Rh2Ge in #62, (100) face, film thickness 8.1 Å by HSE06 (remark: doubtful: it includes the strain energy of another functional's geometry) → surface energy 1.9 J/m²
Y2Fe3Al in P63/mmc by PBEsol → D(E) averaged from about 0.4 eV below to about 0.4 eV above EF 0.989 states/eV per atom, spin polarisation in the vicinity of the Fermi level -28.59 %, arithmetic mean of the Voigt and Reuss shear moduli 45.26 GPa, VRH Young's modulus 119.4 GPa, C11 182.7 GPa, C12 76.84 GPa
Rh4Cu5 in #139, Al_Cu (next to 4 Cu and 8 Rh), 1 of 15 replaced by N12 → D(E) averaged from about 0.4 eV below to about 0.4 eV above EF 1.069 states/eV per atom
HfTaSe3Te in #156, V_Se^{0} (site 3 of 3), periodic cell with 24 atoms by r²SCAN → D(E) averaged from about 0.4 eV below to about 0.4 eV above EF 0.369 states/eV per atom
HgZn3S4 in Pmn21, Cd substituting for Zn (site 1 of 2), 1 in 12 by DD-r²SCANH → calculated max. energy gap near EF 2.717 eV, calculated HOMO-LUMO gap 2.717 eV
MgCu2GeSe4 in #121, (100) face, film thickness 14.3 Å by r²SCAN → ionization energy 5.9 eV
Nb4ZnSi in #124, (101) face, film thickness 5.9 Å by r²SCAN → surface energy 2.4 J/m²
Y2HfZrN4 in P2/m, neutral Y vacancy (site 1 of 2), 64-atom cell, from the pure elements by SevenNet-l3i5 (machine-learned potential) → formation energy E_f 2.6 eV
NbSe2Cl2 in #2, nanosheet, 1L nanosheet by rev-vdW-DF2 → calculated energy gap 1.0 eV
NbPdCu4 in F-43m, neutral Cu-on-Pd antisite, 24-atom cell by WC → D(E) averaged from about 0.4 eV below to about 0.4 eV above EF 0.545 states/eV per atom
Co2ZrSi2 in #139, Al_Co, 1 of 10 replaced by PBEsol → substitutional energy 1.2 eV
ScGaN2 in R-3m, (10-10) surface, 3.6 Å film by r²SCAN → electron affinity χ 3.3 eV
Cu3Au-type AuAg3 by HSE06 → calculated energy gap 0.0 eV
MnNi2 in #141, (001) face, film thickness 16.2 Å by MACE-MPA-0 (machine-learned potential) → surface energy 2.0 J/m²
Pd2B in Pnnm, Mg substituting for Pd, 1 in 16 by MS0 (remark: doubtful: it includes the strain energy of another functional's geometry) → substitutional energy 0.3 eV
SrPtPd2As in #12, Mg_Sr, 1 of 6 replaced by PBEsol → D(E) averaged from about 0.4 eV below to about 0.4 eV above EF 0.444 states/eV per atom